r2SCAN gives tetragonal AlBAs₂ (#115) (ε_biax = +2% in the (001) plane, all other strains zero) (remark: doubtful) an electron effective mass m* of 0.21 mₑ.